First-principles data

B2FeRh3Ru2Ti2 [No. 55]; r2SCAN; volume per atom: 12 Å³ per atom
Br4Na2Pb [No. 65]; HSEsol; volume per atom: 31 Å³ per atom
Nb3Sb2Te5 [I-43m]; r2SCAN; volume per atom: 24 Å³ per atom
Ag2In3 [No. 164]; r2SCAN; volume per atom: 23 Å³ per atom